Calculated properties

formula; symmetry; case; functional; remark; result
V_O–N complex near the a-SiO2/a-InGaZnO4 interface; -; a-InGaZnO4 side of interface 2, d = 6.3 Å; HSE06 hybrid DFT; "one site in one model; its depth differs with its charge"; "net spin moment (charge state +5) 0.00 μB; length of the N atom's shortest bond, to O (charge state +5) 1.204 Å; intrinsic atomic orbital (IAO) charge of the N atom (charge state +5) 0.27 e"
gaseous P(vinyl)3; -; name: trivinylphosphine; binary-encounter-Bethe (BEB) theory on G0W0 levels//ωB97X-D3(BJ); not checked against measurements; "total electron-impact ionization cross section at 10 eV 0.383 Å²; total electron-impact ionization cross section at 12 eV 1.41 Å²; total electron-impact ionization cross section at 15 eV 3.76 Å²; total electron-impact ionization cross section at 20 eV 8.10 Å²; total electron-impact ionization cross section at 30 eV 14.3 Å²; total electron-impact ionization cross section at 50 eV 19.0 Å²"
an N vacancy near the interface of Al2SiO5 on GaN(0001); -; 1.5 Å into the GaN from interface 1, the Ga face, (0001), of GaN against Al2SiO5; r2SCAN meta-GGA; "one site in one model; the defect moves or rebonds away from this site; includes a wider rearrangement of the stack; the same calculation in HSE06 missed its lab check"; transition level above valence band of GaN (+3/+1) 1.80 eV
post-reaction complex of the ligand exchange WBr5 + SiH(CH3)3 → WHBr4 + SiBr(CH3)3 in the gas phase; -; doublet state; PW6B95-D3(BJ)//ωB97X-D3(BJ); "not checked against measurements; strong spin-orbit coupling is left out"; enthalpy at 298 K relative to the separated reactants -63.4 kJ/mol
Ru2Al3; I4/mmm; Ti migration by the vacancy mechanism, on Ru's site, paired with a vacancy of Ru; r2SCAN meta-GGA; "not checked against measurements; a structure wasn't relaxed in its final electronic state; an upper bound; activation energies built on it missed their lab check"; "migration barrier (within the (001) plane) 3.13 eV; upper bound on the migration barrier (in all three dimensions) 8.08 eV; top of the highest hop in which the guest moves (above the lowest guest-vacancy pair) 1.88 eV"
amorphous In-Ga-Zn oxide (In:Ga:Zn = 2:1:3); -; Zn atom (bonded to 4 O at 1.89 to 2.16 Å), defect-free, quenched sample 6; r2SCAN meta-GGA; "such values missed their lab check; a learned potential made the glass"; "quadrupole coupling C_Q of ⁶⁷Zn 27.7 MHz; field-gradient asymmetry η 0.79"
diamond-cubic Ge; No. 227; In–S defect pair (InGe–SGe), energetically preferred configuration in each charge state; HSE06 hybrid DFT; -; "change in formation energy at a hydrostatic volume change of -1.5% (charge -1, Fermi level at the valence band top) 81 meV; change in formation energy at -2% biaxial strain in the (001) plane in the most favourable orientation (charge -1, Fermi level at the valence band top) -94 meV"
clean (10-10) surface of GaN; -; "surface Ga atom (bonded to 3 N, and to O of the adsorbate; level with the adsorbate-free surface's top heavy atom; Ga-N 1.91 to 1.94 Å, Ga-adsorbate O 2.08 Å) beside intact adsorbed CO2, surface coverage 1.01 nm⁻²"; r2SCAN ΔSCF on r2SCAN+rVV10 geometries; its lab check passed, but had no case like this; "core-level Ga 2p3/2 binding-energy shift (relative to the substrate's own line) 1.09 eV; initial-state part of the Ga 2p3/2 shift (relative to the substrate's own line) 0.88 eV; final-state (screening) part of the Ga 2p3/2 shift (relative to the substrate's own line) 0.21 eV"